formula, functional, conduction-band offset (top layer minus the bottom layer) [eV]
2D heterostructure PbI₂/MoTe₂, r2SCAN+rVV10 with HSE06 band edges, -0.613
2D heterostructure GeBi₂Te₄/ZnPS₃, r2SCAN+rVV10 with HSE06 band edges, -1.409
2D heterostructure Mo₀.₇₅W₀.₂₅Te₂/PbI₂, r2SCAN+rVV10 with HSE06 band edges, 0.652
2D heterostructure Bi₂Te₂S/PtSeS, r2SCAN+rVV10 with HSE06 band edges, -0.554